{"compound": "(11-20) ordered Sn0.25Si0.25Ge0.5 surface", "space_group": "R3m", "system": "H-terminated 4.2 Å slab", "method": "PBE", "γ (relative to bulk and molecular H2) [J/m²]": 0.253}
{"compound": "ordered Cd0.75Zn0.25Se", "space_group": "Pmm2", "method": "LDA", "compression modulus [GPa]": 59}
{"compound": "ScInSi2O7", "space_group": "C2", "system": "N substituting for O (site 3 of 4), 7.14% N", "method": "PBEsol", "net spin magnetization integrated over the cell [Bohr magnetons]": 0.999, "maximum local spin moment [Bohr magnetons]": 0.496}
{"compound": "LiNbO3-type zinc metatitanate", "lab value": "ZnTiO3 (R-3): band gap 3.1 eV", "method": "PBEsol", "calculated largest energy gap near the Fermi level [eV]": 2.887, "calculated energy gap between occupied and unoccupied states [eV]": 2.887}
{"compound": "TaWN2", "space_group": "Pmm2", "system": "neutral tantalum-on-tungsten antisite defect (TaW), 32-site supercell, all Δμ = 0 relative to the elemental phases", "method": "PET-OMat-S (machine-learned potential)", "defect formation enthalpy ΔHf [eV]": -1.9}
{"compound": "ordered Sc0.6In0.4N", "system": "(100) thin film, slab thickness ca. 9 Å, Miller indices {211} in the underlying cubic lattice, Ga substitution at the outermost Sc positions", "method": "PBEsol", "remark": "doubtful: the gap is so narrow that the bands may be crossed or inverted", "calculated bandgap energy [eV]": 0.0}
{"compound": "GeSi3", "space_group": "R3m", "system": "(11-20) surface, 5.9 Å film, hydrogen-capped", "method": "PBE", "γ (relative to bulk and molecular H2) [J/m²]": 0.175}
{"compound": "lanthanum dicarbide", "system": "(001) thin film, approx. thickness 13 Å, Ge instead of the outermost C", "method": "PBE", "near-Fermi-level density of states (DOS, window half-width ≈ 0.2 eV) [states/eV per atom]": 0.377}